TaW$_{2}$ (space group Fmmm, no. 69), (001) slab, 13.6 Å thick film by optB86b-vdW → work function 5.0 eV
ordered PbS$_{0.6}$Se$_{0.4}$ (space group R$\bar{3}$m, no. 166), silver incorporated on the lead sublattice (next to 6 S), 20% Ag substitution by DFT (LDA) → theoretical widest gap near the Fermi level 0.435 eV, theoretical gap between filled and empty levels 0.000 eV